DFT results

Compound	Symmetry	Case	Functional	Remark	Formation energy [eV]
Fe2ZnAl	P4/mmm	neutral Zn_Al, 32-atom cell, from the pure elements	PET-OMat-S (machine-learned potential)	-	0.56
CaPdZn11	P-1	neutral Zn vacancy (site 4 of 7), 26-atom cell, from the pure elements	DFT-r2SCAN	-	0.79
Cd3Zn4Te7	P1	neutral v_Cd (site 3 of 3), 42-atom cell, from the pure elements	r2SCAN+SOC	doubtful: it includes the strain energy of another functional's geometry	2.51
Sr2Pd3Ge	R-3m	neutral Pd vacancy, 24-atom cell, from the pure elements	DFT-PBEsol	-	1.68
CuTi4InSe8	I-4m2	neutral Se vacancy (next to 1 Cu and 3 Ti), 28-atom cell, from the pure elements	DFT-r2SCAN	-	3.42
Mg4Au2Zn	R-3m	neutral v_Mg (13-fold site), 28-atom cell, from the pure elements	SevenNet-l3i5 (machine-learned potential)	-	0.81
NbNi14Zn	P4/mmm	neutral v_Ni (site 2 of 5), 32-atom cell, from the pure elements	MACE-MPA-0 (machine-learned potential)	-	1.20
BaCaIrGa	R3m	neutral Ga-on-Ir antisite, 28-atom cell, from the pure elements	r2SCAN+SOC	doubtful: it includes the strain energy of another functional's geometry	0.32
In3Ga4P5As2	Cm	neutral P-on-In antisite (site 3 of 3), 42-atom cell, from the pure elements	DFT-HSE06	doubtful: it includes the strain energy of another functional's geometry	2.08
TaRuPtPd	Pmmm	neutral Ta vacancy, 32-atom cell, from the pure elements	r2SCAN+SOC	doubtful: it includes the strain energy of another functional's geometry	3.83
SnB2TiO6	R-3	neutral v_O, 40-atom cell, from the pure elements	MACE-MPA-0 (machine-learned potential)	-	5.72
Y5ScAl4	P4/mmm	neutral Y_Al (site 2 of 2), 40-atom cell, from the pure elements	DFT-HSE06	doubtful: it includes the strain energy of another functional's geometry	1.47
W2S3Te	P2/m	neutral S vacancy (site 2 of 3), 24-atom cell, from the pure elements	DFT (LDA)	doubtful: it includes the strain energy of another functional's geometry	3.96
Cu2GaAlTe4	I-42m	neutral v_Te, 32-atom cell, from the pure elements	MACE-MPA-0 (machine-learned potential)	-	2.61
NbC	P63/mmc	neutral Nb vacancy (site 1 of 2), 48-atom cell, Nb-rich	PET-OMat-S (machine-learned potential)	-	4.55
Nb12MoAl3	Pmmm	neutral v_Nb (site 5 of 5), 32-atom cell, from the pure elements	DFT-HSE06	doubtful: it includes the strain energy of another functional's geometry	3.08
Zn6S5Te	C2	neutral Zn vacancy (site 2 of 3), 36-atom cell, from the pure elements	DFT-PBEsol	-	3.60
Fe4Co2PtNi	P4/mmm	neutral v_Ni, 32-atom cell, from the pure elements	DFT-PBEsol	-	2.29
Zr3PdZn2	P4/mmm	neutral Zr_Zn, 24-atom cell, from the pure elements	r2SCAN+rVV10	-	1.03
TiIrCuAl	F-43m	neutral Cu vacancy, 32-atom cell, from the pure elements	PET-OMAD-S (machine-learned potential)	-	0.38
Mg3GeSi4N8	C2	neutral Si vacancy (site 1 of 3), 32-atom cell, from the pure elements	DFT (LDA)	doubtful: it includes the strain energy of another functional's geometry	5.99
ScNbGe	I4/mmm	neutral v_Ge, 30-atom cell, from the pure elements	PET-MAD-S 1.6 (machine-learned potential)	-	3.61
Y2CS	R-3m	neutral C_S, 28-atom cell, from the pure elements	DFT-r2SCAN	-	6.66
MoCo2Ni	I4/mmm	neutral v_Ni, 32-atom cell, from the pure elements	SevenNet-0 (machine-learned potential)	doubtful: the cells may differ in a second way, such as a distortion that only some of them made, so their differences needn't come from the stated change	1.85